We ran HSE06 on Ba2InIrO6 (C2/m) and found that its hole density of states mass is 6.3 m_e and its effective density of valence states at 300 K is 4e+20 per cm³.
When intermetallic Y4RhZn3 (P4/mmm, #123) is calculated with r2SCAN, the unscreened plasma energy of free electrons is 4.22 eV, the least unscreened plasma energy over polarisations is 3.41 eV, the lowest plasmon is 12.69 eV, the plasmonic quality −ε1/ε2 at 633 nm is 0.22, the sunlight absorbed by an opaque piece is 45 % and the daylight through a 10 nm film is 35 %.
When the potassium manganese neptunium telluride K4MnNp3Te8 (R-3m, #166) is calculated with r²SCAN+rVV10, the site moments (Mn) is 4.56 μB and the site moments (Np) is 3.71 μB.
We ran r2SCAN on the hafnium zirconium oxide HfZr4O (C2/c, #15) and found that its elastic constant (C46) is -7.8 GPa.
When GeO6PtSr (P-31c, #163) is calculated with r2SCAN, the largest spin moment within a sphere is 0.51 μB.
When ZnFeAs2O7 (P21/c) is calculated with r²SCAN+U, the energy above hull is 19 meV/atom and the density is 4.70 g/cm³.
When intermetallic Sr8Pd3Ag2 (Cmmm, #65) is calculated with r2SCAN, the plasma frequency is 2.60 eV, the rms Fermi velocity is 4.25 ×10⁵ m/s, the resistivity times mean free path is 34.2 ×10⁻¹⁶ Ω m², the lowest plasma frequency is 2.43 eV, the highest plasma frequency is 2.86 eV and the resistivity times mean free path along best axis is 29.1 ×10⁻¹⁶ Ω m².
When As3Br4PSr8 (R-3m, #166) is calculated with r²SCAN+rVV10, the calculated band gap is 1.7 eV.